amorphous In-Ga-Zn oxide (In:Ga:Zn = 5:1:6), O atom (bonded to 1 In and 3 Zn; 2.51 Å from the defect) at an O vacancy with one H 2.5 Å away (charge -1; as H on metal; the missing O was bonded to 2 In and 2 Zn; the metals nearest to the vacant site are In at 1.6 Å, In at 1.9 Å, In at 2.5 Å, Zn at 2.5 Å and Zn at 2.8 Å) by r²SCAN (remark: not checked against measurements; a learned potential made the glass; it may ionize in a larger cell; metals trap two of the electrons, and in HSE06 such forms are almost never as stable as charge +1; includes a lasting rearrangement of the glass; without the cell's charged background, about 0.2 eV higher per unit of positive charge; with the core hole its sign may differ) => O 1s BE shift (initial state only) vs. mean O BE of the defect-free film -0.29 eV, initial-state O 1s core-level binding energy shift relative to the same atom in the defect-free structure -0.02 eV
monoclinic hafnium oxide, W_Hf–V_Hf complex, net spin 1 μB at charge -1 and 0 μB at charge -2 by HISS + one-dimensional multiphonon theory with HSE06 coupling (remark: one charge is never the lowest (negative U); the host also self-traps holes; from an extrapolated curve; near or past the s-wave limit, so it only shows fast capture; such values missed their lab check badly, and real capture can be far faster) => hole capture cross-section σp at 300 K via direct multiphonon emission, defect charge q = -2 before capture 2.5e-13 cm²
5-atom Nb cluster on TiN(111) capped by 1 ML NH occupying the N sites of the following layer, lowest flat-lying form by r2SCAN+rVV10 (remark: an idealized termination; the flat form isn't level) => shortest Nb-Nb distance in the cluster 2.34 angstrom, distance to the nearest surface N atom 1.98 angstrom, Q_Bader of the cluster 3.47 e, net Hirshfeld spin moment of the cluster 0.6 Bohr magnetons, adhesion energy relative to the free cluster frozen in its supported geometry (positive = bound) 8.72 eV
Ti2AlC [P63/mmc], interstitial N, most stable site, N next to 3 Al and 2 Ti, N taken from N2 gas by PBEsol on rescaled r2SCAN geometries (remark: not checked against measurements) => solution energy without ZPE correction -1.42 eV, ZPE-corrected solution energy (ZPE from r2SCAN) -1.40 eV
diffusion of the pair of substitutional Mo and a vacancy on Al sites along the (211) twin boundary in θ-CuAl2 by GGA-PBEsol (remark: not checked against measurements) => defect segregation energy, E_seg, from the CuAl2 bulk to the boundary (negative for attraction) -0.82 eV
a-GaZnO (Ga:Zn = 5:1), O atom (bonded to 3 Ga at 1.79 to 1.99 Å), defect-free, quenched sample 7 by LAK on r2SCAN geometries (remark: such values missed their lab check; a learned potential made the glass) => ¹⁷O quadrupole coupling constant (C_Q) 4.91 MHz
SiH2Cl2 adsorbed on bare Cu(110), coverage 0.93 per nm², reacted: split into SiH2Cl (on Cu) and Cl (on Cu), 1 Si-Cl bond opened by rev-vdW-DF2 (remark: the same calculation in r2SCAN+rVV10 missed its lab check; other products may be lower) => ΔE_ads, reactive, from the gas phase (exothermic < 0) -1.55 eV
molybdenum phosphide [P-6m2], Ti_i center by PBEsol on r2SCAN geometries (remark: not checked against measurements) => solution energy of Ti relative to bulk Ti 5.54 eV
single W impurity in OSG (SiCOH) with a CH3/Si ratio of 1, charge 0, mean over cells by r²SCAN (remark: the glass is a bond-switching model; a saddle is unconfirmed; an electronic state is unsure) => Bader atomic charge of W at the TS of the hop 1.39 e, total spin moment at the transition state (TS) of the hop 0.7 Bohr magnetons, shortest interatomic distance to W at the migration transition state 1.65 angstrom, host strain energy at the saddle point of the hop 13.44 eV
H at the Σ9 (114)[1-10] symmetric tilt grain boundary in fcc Ir, interstitial, 0.8 solute atoms per nm² by PBEsol + Landauer transport (remark: the same calculation in r2SCAN missed its lab check on pure metals' clean boundaries; a lower structure may exist; may not be converged) => increase in resistance-area product over the clean boundary -0.015 fΩ m², specific resistance 0.528 fΩ m², mean electron reflection probability 52.1 %, G/A (Landauer) 0.9872 ×10¹⁵ S/m²
baddeleyite (zirconia), F_O–Nb_Zr complex, charge 0, spin 1, on the O site with 3 Zr at a mean 2.09 Å, about C1 symmetry, nucleus: O with 3 Zr at 2.14 to 2.24 Å and 1 Nb at 2.18 Å, 2.18 Å from the atom with the most spin by PBEsol on HSE06 geometries => isotropic hyperfine interaction with the oxygen-17 nucleus 2.73 MHz, A_dip(¹⁷O) (A∥ = A_iso + 2A_dip) 1.50 MHz, ¹⁷O quadrupole coupling constant -1.57 MHz, ∫(ρ↑ − ρ↓) dV over the atom's Voronoi cell 0.060 electrons
bare Mo(110), band of the symmetric stretch of H bonded to Mo and Si (mixed with the antisymmetric stretch of H bonded to Mo and Si; 2 modes per cell) at the reacting site after the step SiH2Cl2 → SiH2Cl* + Cl*, 1.1 nm² cell by r2SCAN+rVV10 (remark: the product may have lower forms) => contribution of the assigned motion to the band 71 %
Si2H6 adsorbed on Ru/Si-terminated CsCl-type RuSi(110) precovered with 12.3 F per nm², 0.97 nm² cell by r2SCAN+rVV10//rev-vdW-DF2 (remark: the same calculation in rev-vdW-DF2 missed its lab check on clean surfaces; the surface itself rearranges; the layer rearranges into a lower form than its reference; an adsorbed state may be short-lived; it may split as it lands; the layer has a lower arrangement that the search missed; may include a further rebuilding of the surface) => chemisorption or physisorption energy (negative if bound) -0.46 eV
rhombohedral LaAlO3 [R-3c], vacancy of Al, net spin 1 μB at charge -2 and 0 μB at charge -3 by DD-r2SCAN (remark: one charge is never the lowest (negative U); the carrier changes its orbital on the way; from an extrapolated curve; such barriers missed their lab check, and real ones can be far lower) => classical hole-capture energy barrier from the crossing of the configuration-coordinate curves, initial charge -3 0.01 eV
4H-silicon carbide, As_Si–S_C complex, in its lowest form at each charge by HSE (remark: the pair may not be bound; its two charges lie on unlike sites or axes; not checked against measurements) => trap level Et − Ev (2+/3+) 1.33 eV, pressure derivative of the (+3/+2) level position above the valence-band maximum 9 meV/GPa, d(EC − ET)/dp, +3/+2 level -7 meV/GPa
aluminum nitride, Zr_Al–N_i complex, charge 0 by r²SCAN => Bader effective charge of an individual N atom at a distance of 2.8 Å from the defect center -2.24 e, Bader effective charge of an individual Al atom at a distance of 2.9 Å from the defect center 2.40 e, Bader effective charge of an individual Al atom at a distance of 3.0 Å from the defect center 2.39 e, ⟨q_Bader⟩ over 2 N atoms at 3.1 Å from the defect centre -2.38 e, Bader effective charge of an individual N atom at a distance of 3.5 Å from the defect center -2.39 e, Bader effective charge of an individual Al atom at a distance of 3.6 Å from the defect center 2.40 e
gaseous PtBr4, name: platinum tetrabromide by binary-encounter-Bethe (BEB) theory on Hartree-Fock orbitals with an ωB97M-V threshold (remark: not checked against measurements; a ground state's spin is unsure) => k_ion (Maxwellian electrons, kBT = 2 eV) 4.7e-16 m³/s, k_ion (Maxwellian electrons, kBT = 3 eV) 4.2e-15 m³/s
α-cristobalite SiO2(101) with 4.9 single silanols per nm², gain peak (mostly the O-H stretch of hydrogen-bonded OH bonded to La and Si) in the infrared difference spectrum (after less before, reacting groups only, field normal to the surface, 20 cm-1 line width) of the step La-O-H* + HfCl4 → La-O-HfCl3* + HCl (earlier: LaCp3 binds at O-H and loses Cp as CpH, then H2O replaces the grafted group's Cp with OH, releasing CpH (twice)), 1.6 nm² cell by r2SCAN+rVV10 (remark: not checked against measurements; other bonds also changed, which the equation doesn't show; the product may have lower forms) => IR intensity gain per cell, expressed as a single line of equal peak height 440 km/mol
reaction Ru(hfac)2(CO)2* → Ru(hfac)(CO)2* + hfac* on Ru(0001) precovered with 5.0 H per nm², 1.59 nm² cell, hfac: hexafluoroacetylacetonate by harmonic transition-state theory on r2SCAN+rVV10//rev-vdW-DF2 (remark: the same calculation in rev-vdW-DF2 missed its lab check on clean surfaces' barriers; the search may have missed a lower arrangement of the layer; DFT didn't follow the whole path; may be too fast, as any rise to the separated fragments isn't counted) => log10 k_fwd (s⁻¹) at 200 °C 4.8, log10 k_fwd (s⁻¹) at 300 °C 6.4, log10 k_fwd (s⁻¹) at 400 °C 7.6
indium phosphide, N_P–O_P complex, charge -1, C1 but nearly Cs symmetry, local vibrational mode: the 2nd highest of 5 by r²SCAN => kinetic energy distribution (KED) fraction for the N atom in the defect 0.94, modal KE fraction (In neighbour, 2.22 Å from defect N) 0.02, vibration angle of the defect's N atom from a ⟨110⟩ direction 1 deg
hexagonal La2O3 [P-3m1], interstitial O, net spin 0 μB at charge 0 and 1 μB at charge -1, in a metastable form at charge 0 by HISS (remark: a lower electronic state was found; one charge is never the lowest (negative U); such values missed their lab check) => E_rel (q = 0, from the q = -1 geometry) 3.43 eV
one F atom on free-standing graphene with a six-atom hole (one ring) whose 6 rim atoms are replaced by O by rev-vdW-DF2 on r2SCAN+rVV10 geometries (remark: barely checked against measurements) => Eb (most stable site, vs. free atom, positive when bound) 2.63 eV, formation energy at the deepest site with ½ F2 as reference -1.45 eV, energy of the deepest site relative to adsorption on the pristine sheet -0.73 eV
gas-phase reaction Zr(NMe2)3(O2CH) → Zr(NMe2)3 + O2CH by CCSD(T)//PBE0-D3(BJ) (remark: not checked against measurements; a large T1 diagnostic; the program warned about an electronic state) => bond dissociation energy at 298 K (as an enthalpy) 558.3 kJ mol⁻¹
niobium, Au_Nb–V_Nb complex, in the lowest form on its migration path by RPBE (remark: the same calculation in PBEsol missed its lab check) => algebraically smallest eigenvalue of Pij, the elastic dipole tensor (positive if the crystal expands) -9.6 eV, intermediate principal elastic dipole component (sign convention: positive = expansive) -9.6 eV, largest principal value of the elastic dipole tensor (positive for lattice expansion) -7.5 eV